GeBiSbSe₄ (R3m) was studied in rev-vdW-DF2, where its calculated band gap equals 0.29 eV.
trimagnesium diantimonide (Pn3̄m) was studied in rSCAN, where its calculated band gap equals 0.76 eV. Experimentally, Mg3Sb2 (hexagonal, P-3m1) has a band gap of 0.82 eV.